Simulation summary

With r²SCAN+rVV10, we obtain for caesium metaphosphate (space group P2₁) a volume per atom of 18.8 Å3/atom.
Calculations on Co₂BaP₄ (space group I4/mmm) (nonmagnetic calculation) with r2SCAN yield a volume per atom of 17.1 Å3/atom.
Calculations on TlCrS₂O₈ (space group C2/m) with r²SCAN+U yield a volume per atom of 14.2 Å3/atom.
Calculations on GaRh₂Zr₆ (space group I4/mcm) (nonmagnetic calculation) with r2SCAN yield a volume per atom of 19.8 Å3/atom.
Calculations on Bi₂CsF₇ (space group Cmmm) with r2SCAN yield a volume per atom of 18.2 Å3/atom.
Calculations on MnBaCl₅ (space group P4/mmm) with r²SCAN+U yield a volume per atom of 29.9 Å3/atom.
With r²SCAN+U, we obtain for Fe₂YNaO₆ (space group P2₁) a volume per atom of 10.6 Å3/atom.
Calculations on VTiF₆ (space group Fm3̄m) with r2SCAN yield a volume per atom of 14.7 Å3/atom.